Simulation summary

According to r²SCAN+rVV10, a shorted capacitor of tetragonal (P4mm) PbTiO3 (001) between Ni-ended NiAl(001) electrodes (17 cation planes thick, ending in TiO2, CsCl-type NiAl strained to fit the film, abrupt single-domain model, planes counted from the interface that the polarization points away from) (remark: not checked against measurements) has an avg. cation Bader charge, cation plane no. 1 of 2.22 e, an avg. cation Bader charge, cation plane no. 2 of 1.44 e, an avg. cation Bader charge, cation plane no. 3 of 2.30 e, an avg. cation Bader charge, cation plane no. 4 of 1.43 e, an avg. cation Bader charge, cation plane no. 5 of 2.30 e and an avg. cation Bader charge, cation plane no. 6 of 1.43 e.

At the r²SCAN level, the asymmetric 43.2° grain boundary (5 -8 4)/(-10 -2 1) (Σ35) in CsCl-type NiAl (remark: may depend on the cell's size) shows an excess volume per unit area of 0.31 Å, a shortest Al–Al interatomic distance of 2.52 Å, a min. Al-Ni interatomic distance, d<sub>min</sub> of 2.29 Å and a shortest Ni–Ni interatomic distance of 2.40 Å.

At the PBEsol + Landauer transport level, the fcc Rh Σ9 (221)[1-10] symmetrical tilt grain boundary containing C (interstitial dopant, areal concentration 2.31×10¹⁸ m⁻²) (remark: the same calculation in r2SCAN missed its lab check on pure metals' clean boundaries; may not be converged) shows a change in specific resistance relative to the clean grain boundary of 0.063 fΩ m², a RA product of 0.471 fΩ m², a mean reflection coefficient for electrons of 51.4 % and a Landauer conductance per unit cross-sectional area of 1.091 ×10¹⁵ S/m².

At the scalar-relativistic CCSD(T) level, an isolated pair of neutral Li and Ru atoms (lowest electronic state found, relative to the separate atoms) (remark: not checked against measurements) shows a potential energy of interaction with the atoms 0.35 Å apart of 803.3 eV, a potential energy of interaction with the atoms 0.4 Å apart of 565.7 eV, a potential energy of interaction with the atoms 0.45 Å apart of 405.6 eV, a potential energy of interaction with the atoms 0.5 Å apart of 296.7 eV, a potential energy of interaction with the atoms 0.6 Å apart of 167.9 eV and a potential energy of interaction with the atoms 0.7 Å apart of 100.2 eV.

At the HSE06+rVV10 on r²SCAN+rVV10 geometries level, one In atom on free-standing 1L 1H-MoS<sub>2</sub> with a 21.8°-misoriented 5-7 tilt boundary with Mo-Mo bonds (remark: not checked against measurements) shows an out-of-plane migration barrier through the layer from the landing site of 2.68 eV.

At the transition-state theory on optB88-vdW//r²SCAN+rVV10 level, trichloro(propyl)silane adsorbed on clean (0001) surface of ruthenium (1.01 nm² of surface per supercell) (remark: not checked against measurements) shows an Arrhenius activation energy E<sub>a</sub>,des for desorption of the intact molecule, T = 250 °C of 0.85 eV, a log10[k<sub>des</sub>,mol (s⁻¹)] at 150 °C of 7.6, a log10[k<sub>des</sub>,mol (s⁻¹)] at 250 °C of 9.5, a log10[k<sub>des</sub>,mol (s⁻¹)] at 350 °C of 10.8 and a log10[k<sub>des</sub>,mol (s⁻¹)] at 450 °C of 11.7.

At the PBEsol level, a 5-atom molybdenum cluster supported on hydroxylated α-Al<sub>2</sub>O<sub>3</sub>(0001) bearing 15.3 bridging OH per square nanometre (lowest-energy isomer identified, without surface reaction) (remark: the same calculation in r2SCAN+rVV10 missed its lab check; rests on an intact structure that is metastable against reacting with the surface; a cluster changed between flat and heaped in this method; the flat form may be barely stable, or a saddle; its magnetic state differs between methods; the flat form isn't level) shows an E<sub>b</sub>/n relative to isolated adatoms (positive = attractive) of 3.54 eV, an E<sub>detach</sub> (one atom to an isolated adatom) of 5.13 eV, an energy per atom relative to the bulk metal of 3.15 eV, an E<sub>b</sub> = (E<sub>slab</sub> + n E<sub>atom</sub> − E<sub>cluster</sub>/slab)/n of 3.97 eV and a reaction energy for dissociation into adsorbed fragments of 3 and 2 atoms of 4.46 eV.

At the HSE06 on r²SCAN+rVV10 geometries level, layered hexagonal (held flat) Al0.67Sc0.33N with compensating vacancies on 4.17% of the cation sites and compensating vacancies on 4.17% of the N sites (stress-free, Al<sub>30</sub>Sc<sub>16</sub>N<sub>46</sub> SQS supercell, one configuration) (remark: not checked against measurements) shows a valence-band-edge shift from the wurtzite phase, referenced to the anions of 0.54 eV and a ΔCBM vs. wurtzite, anion alignment of -0.25 eV.

According to CCSD(T)//ωB97X-D3(BJ), the gas-phase electron-impact dissociative ionization SbI + e⁻ → I⁺ + Sb + 2e⁻ (remark: not checked against measurements) has a thermochemical threshold at 0 K of 12.16 eV.

At the r²SCAN on r²SCAN+rVV10 geometries level, a surface O atom (bonded to H and 2 Zr; 0.1 Å above the adsorbate-free surface's top heavy atom) beside reacted HF (split into F (on Zr) and H (on O)) on bare m-ZrO<sub>2</sub>(-111) surface (adsorbate coverage of 0.75 per nm²) (remark: other products may be lower) shows an O Bader charge (ground state) of -1.32 e and a final-state Bader charge of O, including the core-hole charge of -0.80 e.

According to HISS, B incorporated on the Si sublattice neighboring a Si vacancy (B<sub>Si</sub>–V<sub>Si</sub>) in 4H-silicon carbide (hh configuration (hexagonal Si site + hexagonal Si site), total magnetic moment 1 μB for q = 0 and 0 μB for q = -1) (remark: the same atoms are lower as another defect; may be a broken-symmetry spin state; the spin is unsure) has a generalised configuration coordinate offset ΔQ between the 0 and -1 charge states of 1.49 amu^½ Å and a largest shift in atomic position between the relaxed 0 and -1 charge states of 0.24 Å.

At the transition-state theory on RPBE//r²SCAN+rVV10 level, the etch step (*N)2(*NH)GeF + HF(g) + H2O(g) → (*N)2GeF2···*NH2 + H2O(g) (HF adding across the Ge-N back bond (to *NH), with H2O as the proton's relay; Ge in place of the reacting Si atom) on β-Si<sub>3</sub>N<sub>4</sub>(0001) with surface group densities of 6.0 nm⁻² for NH<sub>2</sub> and 6.0 nm⁻² for NH (simulation box with 1.50 nm² in-plane area) (remark: r2SCAN+rVV10 missed its lab check on barriers) shows a log10(k/s⁻¹) for barrier crossing from the adsorbed state at 25 °C of -10.9, a log10(k/s⁻¹) for barrier crossing from the adsorbed state at 250 °C of -1.1 and a log10(k/s⁻¹) for barrier crossing from the adsorbed state at 600 °C of 4.0.

At the PBE0-D3(BJ) level, the gas-phase reaction Ni(dmap)2 → Ni(dmap) + dmap (dmap: 1-dimethylamino-2-propoxide) (remark: not checked against measurements; a ground state's spin is unsure) shows a ΔH_298K of reaction of 412.3 kJ mol⁻¹ and a ΔrS at 298 K, 1 bar of 247 J/(mol K).

At the r²SCAN+rVV10//rev-vdW-DF2 level, Mo(110): cyclo[C(CH<sub>2</sub>CH<sub>3</sub>)CH<sub>2</sub>CH<sub>2</sub>CH<sub>2</sub>CHCH]* → cyclo[C(CH<sub>2</sub>CH<sub>3</sub>)CH<sub>2</sub>CH<sub>2</sub>CHCHCH]* + H* (remark: not checked against measurements) shows a Δ<sub>r</sub>E for separately adsorbed species of -0.71 eV.

At the HSE06 on r²SCAN geometries level, an O atom (bonded to 3 In at 2.07 to 2.22 Å) in a-InGaZnO<sub>4</sub> (low density, 5.53 g/cc) (quenched sample no. 4, free of defects) (remark: such values missed their lab check; a learned potential made the glass) shows a ¹⁷O quadrupole coupling C_Q (eQV_zz/h) of 3.88 MHz.

At the transition-state theory on r²SCAN+rVV10 level, one Ne atom in amorphous sp²-bonded BN (remark: not checked against measurements; the glass is a bond-switching model; uncertain by an order of magnitude or more; a real film may be far more permeable) shows a dilute-gas permeability at 25 °C (log10 of the value in mol/(m s Pa), median of 5 cells) of -40.8, a dilute-gas permeability at 200 °C (log10 of the value in mol/(m s Pa), median of 5 cells) of -30.9 and a dilute-gas permeability at 400 °C (log10 of the value in mol/(m s Pa), median of 5 cells) of -25.9.

According to rev-vdW-DF2//r²SCAN+rVV10, the etch step CCl4(g) → CCl3 (near the surface, with no covalent bond to it) + Cl (on 2 Hf), where the CCl3 is held as a cation (CCl4 breaking its C-Cl bond) on bare m-HfO<sub>2</sub>(001) surface (periodic surface cell, 1.06 nm² in area) (remark: not checked against measurements; the product is barely a minimum; the surface is metastable, as it has a lower form) has a reaction energy ΔE<sub>r</sub> from the isolated reactants to the product of 0.02 eV.

At the r²SCAN level, N interstitial segregant at the (103)[010] symmetrical tilt grain boundary in C11b-type MoSi<sub>2</sub> (best interstitial site found, one segregated atom per 0.99 nm² of boundary plane) (remark: not checked against measurements) shows a segregation energy relative to an interstitial site in bulk MoSi<sub>2</sub> (negative = favourable) of -1.38 eV.

According to rev-vdW-DF2//r²SCAN+rVV10, the reaction Hacac → C5H7O2* + H* (by C-H scission; Hacac = acetylacetone (enol)) on clean (111) surface of copper (0.88 nm² of surface per supercell) (remark: r2SCAN+rVV10 missed its lab check on barriers) has a surface reaction barrier starting from the adsorbed state of 1.07 eV and a transition-state energy relative to the separated reactants of 0.54 eV.

At the PBEsol ΔSCF on r²SCAN geometries level, As incorporated on the Ga sublattice (As<sub>Ga</sub>) in hexagonal gallium nitride (charge 0, atom: As with 3 N at 1.93 Å, part of the defect) (remark: such values missed their lab check) shows an As 3d XPS chemical shift vs. As on the Ga site (q = +2) of -2.17 eV.

At the r²SCAN+rVV10 level, one NH3 molecule in amorphous SiO2 (remark: not checked against measurements; a learned potential made the glass; in some cells a lower path may be missing) shows a 5-cell median of the bottleneck energy on the easiest permeation path through the glass, relative to the permeant in vacuum of 0.15 eV, an activation energy for permeation with ZPE correction (peak of the most favourable route through the glass, measured from the free gas, median across 5 cells) of 0.28 eV, a migration barrier from the lowest-energy site to the highest saddle point on the most favorable path through the glass, median across 5 simulation cells of 0.78 eV and an E<sub>diff</sub> incl. ZPE (top of easiest path through the glass vs. lowest site, median of 5 cells) of 0.73 eV.

At the HSE06 level, Ta incorporated on the Y sublattice (Ta<sub>Y</sub>) in Al<sub>3</sub>YN<sub>4</sub> (space group No. 8) (ordered alloy) shows an emission linewidth at 300 K for hole capture by the +1 charge state of 0.63 eV.

According to r²SCAN, a complex of added fluorine and a trivalent silicon center (back-bonded to three C) near the interface in SiO<sub>2</sub>-covered 4H-SiC(1-100) (interface 1, 0.3 Å inside the 4H-SiC) (remark: one site in one model; shallow levels aren't counted; a lower structure may be missing) has a thermodynamically stable charge state over the entire 4H-SiC band gap of 0.00 e.

According to HSE06, an O atom (bonded to 2 Al at 1.74 to 2.12 Å and 1 Hf at 1.99 Å; 0.5 Å into the amorphous Al2O3 from the interface) in a stack of amorphous HfO<sub>2</sub> film on amorphous Al<sub>2</sub>O<sub>3</sub> (remark: one small model of the interface) has a ground-state intrinsic atomic orbital charge q<sub>IAO</sub> of O of -0.81 e.

At the HSE06 ΔSCF on r²SCAN+rVV10 geometries level, an F atom (bonded to Si of the surface) of reacted HF (split into F (on Si) and H (on Si)) on bare Si(100), with buckled dimers (p(2×2)) (coverage 0.85 per nm²) (remark: other products may be lower) shows a F 1s binding energy (referenced to the vacuum level of the adsorbate-free surface, calibrated to one measured line) of 690.53 eV.

According to LAK on r²SCAN geometries, an O atom (bonded to 1 In, 1 Ga and 1 Zn; 3.54 Å from the defect) at an O vacancy holding one H (charge -1; as H on metal; the missing O was bonded to 2 In and 1 Ga; nearest metals Ga at 1.6 Å, In at 1.9 Å, In at 2.3 Å, In at 3.2 Å and Zn at 3.3 Å) in amorphous oxide with a metal composition of In:Ga:Zn = 1:2:1 (remark: such values missed their lab check; a learned potential made the glass; metals trap two of the electrons, and in HSE06 such forms are almost never as stable as charge +1) has a ¹⁷O quadrupole coupling C_Q (eQV_zz/h) of 4.58 MHz.

According to rev-vdW-DF2, the Ir(CH<sub>2</sub>CHCH<sub>2</sub>)<sub>2</sub>(CH<sub>2</sub>CCH<sub>2</sub>)* → Ir(CH<sub>2</sub>CHCH<sub>2</sub>)<sub>2</sub>* + CH<sub>2</sub>CCH<sub>2</sub>* reaction on silicon-terminated IrSi(011) (axes b < a < c) (remark: this method puts whole depositions too far uphill) has a Δ<sub>r</sub>E for separately adsorbed species of 0.00 eV.

According to ωB97M-V/SMD//B3LYP-D4, the reaction of the HF<sub>2</sub>⁻ anion with Ga(OH)<sub>2</sub>(H<sub>2</sub>O)–AsH<sub>2</sub> (model compound for GaAs) that cleaves the Ga–As linkage in water (pathway with the entering group first bound to the metal, at 1 M etchant with 3 more explicit waters) (remark: this method missed its lab check; includes the metal's uptake of water; the metal may hold too few waters) has a Gibbs energy change ΔG for forming the prereaction complex from the separated reactants at 25 °C of -2.7 kJ mol⁻¹, a free energy of the Ga–F bond-forming transition state TS1 relative to the isolated reactants at 25 °C of 28.4 kJ mol⁻¹, a relative Gibbs energy of intermediate 1 (bond intact, new group other than H2O on the metal center, 25 °C, separated reactants = 0) of -14.3 kJ mol⁻¹, a relative Gibbs energy of TS2 (hydrogen transfer, 25 °C, separated reactants as zero) of 46.0 kJ mol⁻¹, a ΔG(IM2) relative to isolated reactants (bond unbroken, new metal-bound group other than H₂O, T = 25 °C) of 32.3 kJ mol⁻¹ and a free energy of the product complex with respect to the isolated reactants at 25 °C of -29.3 kJ mol⁻¹.

According to r²SCAN molecular dynamics, one impact of a neutral 15 eV He atom on pristine tungsten (100) surface (target at 0 K, bombarded at normal incidence, line of incidence 1.65 and 1.80 Å from two W atoms in the top surface plane, depth zero at the highest host atom, negative on the vacuum side) (remark: one trajectory, not a mean) has a slab KE at t = 76.7 fs of 0.46 eV.

At the HSE06 on r²SCAN+rVV10 geometries level, non-polar orthorhombic (Pbcn) HfO2 with Sn on 25% of the cation sites (stress-free, one quasi-random Hf24Sn8O64 cell) (remark: not checked against measurements) shows an energy relative to the polar o-phase (Pca2_1) of -94.6 meV per formula unit.

At the r²SCAN+rVV10 level, the reaction Si-Si + HF → Si-F + H-Si of one molecule with one Si-Si bond in hydrogenated amorphous silicon carbide (a-SiC:H, 42 at.% H, Si<sub>40</sub>C<sub>44</sub>H<sub>60</sub> cell) (at one 2.47 Å bond picked for a low transition state, with the attacked Si bonded to 3 C and 1 Si, and the leaving Si to 3 C and 1 Si at angles of 101°, 110° and 119° to the bond, with the molecule beside it, before it reacts) (remark: the glass is a bond-switching model) shows a partial charge of the attacked silicon from Bader analysis of 2.06 e, a Bader charge on the leaving Si atom of 1.96 e, a net atomic charge of the molecule's F from Bader analysis of -0.79 e and a net atomic charge of the transferred H from Bader analysis of 0.69 e.

At the r²SCAN level, TiN (space group Fm-3m) (in biaxial tension in (110), equal strains in the plane, free along its normal) (remark: run without spin, though a magnetic state lies lower at the highest stress) shows an elastic strain energy per atom under a biaxial strain of 0.8% of 2.4 meV atom⁻¹, an elastic strain energy per atom under a biaxial strain of 2% of 14.5 meV atom⁻¹, an elastic strain energy per atom under a biaxial strain of 4% of 54.8 meV atom⁻¹, an elastic strain energy per atom under a biaxial strain of 6% of 117.5 meV atom⁻¹ and an elastic strain energy per atom under a biaxial strain of 8% of 200.2 meV atom⁻¹.